DFT results

## BaAg2AlSe4 (space group I222, orthorhombic), neutral Ag_Al, supercell size: 32 atoms
DFT (PBEsol) results
N(E) within ~0.4 eV of EF: 0.412 states/eV per atom

## Ta3W3Mo2 (space group Amm2, orthorhombic), Ta-site vanadium (next to 2 Mo, 2 Ta and 4 W), substituted fraction x = 1/12
r2SCAN+SOC results
N(E) within ~0.4 eV of EF: 0.582 states/eV per atom

## Ba2ScRuO6 (space group Fm-3m, cubic), Rb_Ba, substituted fraction x = 1/6
r2SCAN meta-GGA results
remark: not the ground state
N(E) within ~0.4 eV of EF: 0.244 states/eV per atom
degree of spin polarisation around EF: 95.24 %
cell spin magnetic moment: 8 Bohr magnetons
maximum local spin moment: 1.867 Bohr magnetons

## Cu2SnTe3 (space group Cm, monoclinic), Bi_Cu, substituted fraction x = 1/10
r2SCAN+SOC results
N(E) within ~0.4 eV of EF: 0.292 states/eV per atom

## Ba2AuN2 (space group P-1, triclinic)
DFT (PBEsol) results
N(E) within ~0.4 eV of EF: 0.514 states/eV per atom

## Nb4VC2N3 (space group Amm2, orthorhombic)
r2SCAN meta-GGA results
N(E) within ~0.4 eV of EF: 0.493 states/eV per atom

## Rh2CuSi (space group P4/mmm, tetragonal), neutral Rh_Cu, supercell size: 32 atoms
DFT (PBEsol) results
N(E) within ~0.4 eV of EF: 0.623 states/eV per atom

## WAl5 (space group P6322), Re substituting for Al (site 2 of 3), 2.5% Re
r2SCAN meta-GGA results
N(E) within ~0.4 eV of EF: 0.208 states/eV per atom

## MgScZn3 (space group P2_1/m, monoclinic)
optPBE-vdW results
N(E) within ~0.4 eV of EF: 0.530 states/eV per atom

## Sr5Ge3 (space group I4/mcm, tetragonal), Ga_Ge (8-fold site), substituted fraction x = 1/12
rVV10 results
N(E) within ~0.4 eV of EF: 0.664 states/eV per atom

## Co3Si (space group P6_3/mmc, hexagonal), Mg_Si, substituted fraction x = 1/6
AM05 results
remark: doubtful: the cells may be in different spin or electronic states, so their differences needn't come from the stated change
N(E) within ~0.4 eV of EF: 1.346 states/eV per atom

## La5P4S (space group C2/m, monoclinic), As_P (site 1 of 2), substituted fraction x = 1/12
SG4 results
N(E) within ~0.4 eV of EF: 0.241 states/eV per atom

## Al8Si (space group I4/mmm, tetragonal), Cd_Al (next to 10 Al and 2 Si), substituted fraction x = 1/64
r2SCAN+SOC results
N(E) within ~0.4 eV of EF: 0.380 states/eV per atom

## CV2 (space group P-3m1, trigonal)
HSE06 hybrid DFT results
N(E) within ~0.4 eV of EF: 0.343 states/eV per atom

## NiCu11Sn4 (space group Pmm2, orthorhombic), neutral C_i, supercell size: 32 atoms
HSE06 hybrid DFT results
N(E) within ~0.4 eV of EF: 0.203 states/eV per atom

## Hf2Nb2Ti3C7 (space group R-3m, rhombohedral), B_C (next to 3 Hf and 3 Nb), 4.76% B doping
r2SCAN meta-GGA results
N(E) within ~0.4 eV of EF: 0.205 states/eV per atom

## MgZr3 (space group Pmmn)
SCAN results
N(E) within ~0.4 eV of EF: 1.039 states/eV per atom

## Sc4Ir7Ge6 (space group Im-3m, cubic)
MS-B86bl results
N(E) within ~0.4 eV of EF: 0.390 states/eV per atom

## ScRu2P2 (space group I4/mmm, tetragonal), neutral Va_Ru, supercell size: 25 atoms
rev-vdW-DF2 results
N(E) within ~0.4 eV of EF: 0.432 states/eV per atom

## Ca3In12Sn (space group P4/mmm), Pb substituting for In (site 3 of 5), 1 in 24
r2SCAN+rVV10 results
N(E) within ~0.4 eV of EF: 0.451 states/eV per atom

## Zr2Fe3Rh (space group P6_3/mmc, hexagonal)
DFT (PBEsol) results
remark: doubtful
N(E) within ~0.4 eV of EF: 0.997 states/eV per atom
maximum local spin moment: 1.559 Bohr magnetons

## La5Ru2Ga (space group Fmmm), Y substituting for La (site 1 of 3), 1 in 20
HSE06 hybrid DFT results
N(E) within ~0.4 eV of EF: 0.735 states/eV per atom

## Mn2GeO4 (space group Pbam, orthorhombic)
DFT-LDA results
remark: not the ground state
N(E) within ~0.4 eV of EF: 0.223 states/eV per atom
degree of spin polarisation around EF: 48.87 %
maximum local spin moment: 4.351 Bohr magnetons

## Ca2MgAg3 (space group P-3m1, trigonal)
SOGGA results
N(E) within ~0.4 eV of EF: 0.526 states/eV per atom